DFT results

HfZrO4 (Pc), N on O's site, on the O site with 2 Hf + 1 Zr neighbours at a mean 2.11 Å, net spin 1 μB at charge +2 and 0 μB at charge +1, in a metastable form at charge +2 / DD-r2SCAN (remark: such barriers missed their lab check, and real ones can be far lower) / electron capture barrier Eb (classical, CCD, initial charge state q = +2): 1.92 eV / non-radiative electron-capture barrier by Marcus theory, starting from charge state +2: 1.49 eV
corundum (aluminium oxide), vanadium atom occupying an Al lattice site, M_tot = 2 μ_B at q = 0, M_tot = 3 μ_B at q = -1 / HSE06 (remark: such barriers missed their lab check, and real ones can be far lower) / electron capture barrier Eb (classical, CCD, initial charge state q = 0): 0.77 eV / non-radiative electron-capture barrier by Marcus theory, starting from charge state 0: 0.75 eV